crystal, system, theory, remark, lg(k_des/s⁻¹) at T = 200 °C, lg(k_des/s⁻¹) at T = 300 °C, lg(k_des/s⁻¹) at T = 400 °C
Al(CH3)2I adsorbed on the Mo(111) surface, -, detailed balance with unit sticking on rev-vdW-DF2, "this method missed its lab check on binding energies; some starts fell apart, so it may be short-lived", -18.3, -11.9, -7.4
Al(C2H5)2Cl adsorbed on Al/Ir-terminated IrAl(110), -, detailed balance with unit sticking on r2SCAN+rVV10//rev-vdW-DF2, the same calculation in rev-vdW-DF2 missed its lab check on binding energies, -5.9, -1.6, 1.4
AlCl3 adsorbed on Rh(111), -, detailed balance with unit sticking on r2SCAN+rVV10//rev-vdW-DF2, "the same calculation in rev-vdW-DF2 missed its lab check on binding energies; some starts fell apart, so it may be short-lived; the slab's lower magnetic state isn't used", -9.9, -5.4, -2.2
Al(acac)Cl2 adsorbed on Al/Ni-terminated NiAl(110), acac: acetylacetonate, detailed balance with unit sticking on r2SCAN+rVV10//rev-vdW-DF2, the same calculation in rev-vdW-DF2 missed its lab check on binding energies, 6.3, 8.2, 9.6
Co/Si-terminated CoSi(100) with adsorbed SiF2I2, -, detailed balance with unit sticking on rev-vdW-DF2, this method missed its lab check on binding energies, 4.4, 6.5, 8.0
NH3 adsorbed on Si-terminated CoSi2(111), -, detailed balance with unit sticking on r2SCAN+rVV10//rev-vdW-DF2, the same calculation in rev-vdW-DF2 missed its lab check on binding energies, 5.0, 6.8, 8.0
surface-bound CH3NCH2 on aluminum-terminated Al3Ta(110), -, detailed balance with unit sticking on optB88-vdW//rev-vdW-DF2, the same calculation in rev-vdW-DF2 missed its lab check on binding energies, 1.6, 4.4, 6.4
PH3 adsorbed on the Co(0001) surface, -, detailed balance with unit sticking on rev-vdW-DF2, "this method missed its lab check on binding energies; some starts fell apart, so it may be short-lived", 2.1, 4.3, 5.9
PH3* on the Mo/N-terminated β-Mo2N(001) surface, -, detailed balance with unit sticking on r2SCAN+rVV10//rev-vdW-DF2, the same calculation in rev-vdW-DF2 missed its lab check on binding energies, 1.6, 3.9, 5.6
N/Ti-terminated TiN(100) with adsorbed CH3CH(CH3)OH, -, detailed balance with unit sticking on rev-vdW-DF2, this method missed its lab check on binding energies, 8.7, 10.0, 11.0
C2H6 adsorbed on Si-terminated HfSi(210) (axes b < c < a), -, detailed balance with unit sticking on r2SCAN+rVV10//rev-vdW-DF2, the same calculation in rev-vdW-DF2 missed its lab check on binding energies, 10.2, 11.0, 11.4
cyclo[CH(SiCl3)CHCHCHCH] adsorbed on Ni/Si-terminated NiSi(010) (axes b < a < c), -, detailed balance with unit sticking on r2SCAN+rVV10//rev-vdW-DF2, the same calculation in rev-vdW-DF2 missed its lab check on binding energies, -8.6, -3.7, -0.3
surface-bound SiBr2Cl2 on silicon-terminated NbSi2(10-12), -, detailed balance with unit sticking on rev-vdW-DF2, this method missed its lab check on binding energies, 12.6, 13.3, 13.7
BH3 adsorbed on Ru(10-15), -, detailed balance with unit sticking on r2SCAN+rVV10//rev-vdW-DF2, the same calculation in rev-vdW-DF2 missed its lab check on binding energies, -18.1, -12.1, -7.9
Ir(acac)(CO)2 adsorbed on Ir(111), acac: acetylacetonate, detailed balance with unit sticking on rev-vdW-DF2, this method missed its lab check on binding energies, -12.9, -7.4, -3.6
Al(CH3CH(CH2)CH3)Cl2(ads) on RhAl(110) terminated by a mixed Al/Rh layer, -, detailed balance with unit sticking on RPBE//rev-vdW-DF2, the same calculation in rev-vdW-DF2 missed its lab check on binding energies, 11.7, 12.8, 13.5
MoBr3 adsorbed on Si-terminated tetragonal MoSi2(112), -, detailed balance with unit sticking on rev-vdW-DF2, this method missed its lab check on binding energies, -35.5, -26.1, -19.5
"Rh(CH2CHCH2)(CO)2 on Si-terminated RhSi(011) (MnP prototype, axes b < a < c)", -, detailed balance with unit sticking on RPBE//rev-vdW-DF2, the same calculation in rev-vdW-DF2 missed its lab check on binding energies, 9.2, 10.9, 12.2
WOF adsorbed on the W(110) surface, -, detailed balance with unit sticking on optB88-vdW//rev-vdW-DF2, the same calculation in rev-vdW-DF2 missed its lab check on binding energies, -47.7, -36.2, -28.2
TaCl5 adsorbed on N-terminated ε-TaN(10-11), -, detailed balance with unit sticking on RPBE//rev-vdW-DF2, the same calculation in rev-vdW-DF2 missed its lab check on binding energies, -5.2, -1.3, 1.4
surface-bound CH4 on aluminum-terminated RuAl(100), -, detailed balance with unit sticking on r2SCAN+rVV10//rev-vdW-DF2, the same calculation in rev-vdW-DF2 missed its lab check on binding energies, 11.3, 11.3, 11.3
CuI adsorbed on the Al-terminated θ-CuAl2(001) surface, -, detailed balance with unit sticking on r2SCAN+rVV10//rev-vdW-DF2, the same calculation in rev-vdW-DF2 missed its lab check on binding energies, -20.7, -14.3, -9.9
CH3CH(CH3)CH3 adsorbed on Si-terminated tetragonal WSi2(112), -, detailed balance with unit sticking on optB88-vdW//rev-vdW-DF2, the same calculation in rev-vdW-DF2 missed its lab check on binding energies, 10.5, 11.2, 11.7
CO2 adsorbed on Al-terminated Al3Ti(110), -, detailed balance with unit sticking on rev-vdW-DF2, this method missed its lab check on binding energies, 7.6, 9.1, 10.1
SiClI3 adsorbed on Si-terminated TiSi(210) (axes b < c < a), -, detailed balance with unit sticking on RPBE//rev-vdW-DF2, "the same calculation in rev-vdW-DF2 missed its lab check on binding energies; an adsorbate has partly split; some starts fell apart, so it may be short-lived", 8.8, 10.1, 11.0
surface-bound PH3 on silicon-terminated NiSi2(111), -, detailed balance with unit sticking on rev-vdW-DF2, this method missed its lab check on binding energies, 12.0, 12.5, 12.8
CO/γ-TiAl(110) (Al-terminated), -, detailed balance with unit sticking on optB88-vdW//rev-vdW-DF2, the same calculation in rev-vdW-DF2 missed its lab check on binding energies, 0.2, 3.0, 5.0
Al(CH3CH(CH2)CH3)Br2(ads) on Al3Sc(111) terminated by a mixed Al/Sc layer, -, detailed balance with unit sticking on RPBE//rev-vdW-DF2, the same calculation in rev-vdW-DF2 missed its lab check on binding energies, 10.3, 11.6, 12.4
surface-bound SiF2 on silicon-terminated Mo5Si3(110), -, detailed balance with unit sticking on RPBE//rev-vdW-DF2, the same calculation in rev-vdW-DF2 missed its lab check on binding energies, -1.0, 2.1, 4.2
Al(C2H5)2(acac) adsorbed on Al/Co-terminated CoAl(110), acac: acetylacetonate, detailed balance with unit sticking on rev-vdW-DF2, this method missed its lab check on binding energies; the program warned about an electronic state, 0.5, 4.1, 6.6
CH2C(OH)CHCO adsorbed on the Pt(111) surface, -, detailed balance with unit sticking on RPBE//rev-vdW-DF2, the same calculation in rev-vdW-DF2 missed its lab check on binding energies, 4.9, 7.5, 9.2
"SiBr3Cl/TiSi2(021) adsorption system (C49 phase, Si outermost layer, axes ordered a < c < b)", -, detailed balance with unit sticking on r2SCAN+rVV10//rev-vdW-DF2, the same calculation in rev-vdW-DF2 missed its lab check on binding energies, 12.9, 13.5, 13.9